Calculated properties

With r2SCAN meta-GGA, we obtain for BaCdSe2O8 (space group #148) an energy of formation of -1.4 eV per atom.

Calculations on MgCr7(SO4)12 (space group P1) with r²SCAN+U yield an energy of formation of -1.8 eV per atom.

Calculations on C21H21OP (space group #146) with r²SCAN+rVV10 yield an energy of formation of -0.1 eV per atom.

Calculations on Ca2Cu7In12 (space group P-3) with r2SCAN meta-GGA yield an energy of formation of -0.1 eV per atom.

Calculations on GaBa2SbAs (space group #11) with r²SCAN+rVV10 yield an energy of formation of -1.0 eV per atom.

Calculations on Cu3SbSe4 (space group #215) with r2SCAN meta-GGA yield an energy of formation of -0.2 eV per atom. In the lab, Cu3SbSe4 (I-42m) shows a formation enthalpy of -178.6 kJ/mol (298 K, EMF).

With r2SCAN meta-GGA, we obtain for In2LaGe (space group #99) an energy of formation of -0.6 eV per atom.

With r2SCAN meta-GGA, we obtain for LaZn3Ga (space group I4mm) an energy of formation of -0.5 eV per atom.

With r2SCAN meta-GGA, we obtain for ZnCu2PdY4 (space group #166) an energy of formation of -0.4 eV per atom.

With r2SCAN meta-GGA, we obtain for NpGdO4 (space group #123) an energy of formation of -3.6 eV per atom.

Calculations on YPSe (space group #62) with r2SCAN meta-GGA yield an energy of formation of -1.6 eV per atom.

With r²SCAN+rVV10, we obtain for C12H7Br2N (space group #4) an energy of formation of 0.0 eV per atom.